Calculated properties

Calculations on Mo2NiP [C2/m, No. 12] with DFT (PBE) yield a largest atomic spin magnetic moment of 0.000 μB.
With AM05, we obtain for KCoO4 [I41/a, No. 88] a largest atomic spin magnetic moment of 0.873 μB.